La2CuSi2 in C2/m, #12 / r2SCAN / formation energy -0.71 eV per atom
Pd8Au2Se in Imm2 / r2SCAN / main component V_zz of the EFG tensor at Au 0.78 ×10²¹ V/m² / asymmetry parameter of the electric field gradient at Au 0.33 / absolute value of eQV_zz/h at the gold nucleus 10.4 MHz / Au NQR frequency ν_NQR (highest line) 5.27 MHz
CaSnS2F in P4/nmm, #129, conduction electrons / r2SCAN with spin–orbit coupling (remark: The undoped crystal's own electrons and holes change the coefficient by 10 μV/K or more up to 10²¹ per cm³ at 300 K, up to 10²¹ at 600 K and up to 10²¹ at 900 K, and the second set's often at heavier doping and lower temperature too. Those values hang on the overlap, and on giving electrons and holes the same relaxation time. r2SCAN can close a real gap) / S (600 K, doping 1e+20 cm⁻³) -5 μV K⁻¹
Rb6HgS4 in P63mc, #186 / r2SCAN+rVV10 / main component V_zz of the EFG tensor at Hg 2.78 ×10²¹ V/m² / asymmetry parameter of the electric field gradient at Hg 0.00 / absolute value of eQV_zz/h at the mercury nucleus 26.0 MHz / Hg NQR frequency ν_NQR (highest line) 13.0 MHz